{"compound": "Sn4S4SeTe3", "space_group": "R3m", "method": "rSCAN", "remark": "doubtful: it includes the strain energy of another functional's geometry", "formation energy [eV per atom]": -0.3}
{"compound": "MgNaHBr2", "space_group": "Pmmm, #47", "method": "DFT (PBEsol)", "hole mass (harmonic mean over directions) [m_e]": 1.129}
{"compound": "ordered Ga0.75In0.25Sb", "space_group": "R3m, #160", "method": "DFT (LDA)", "formation energy [eV per atom]": -0.1}
{"compound": "ordered Zn0.5Hg0.5I2", "space_group": "P-4m2, #115", "system": "(001)-plane biaxial strain: +2.4%, cell clamped out of plane", "method": "PET-OMat-S+D3(BJ) (machine-learned potential)", "energy relative to the unstrained cell [meV/atom]": 5.121, "mean in-plane stress, positive in tension [GPa]": 0.855}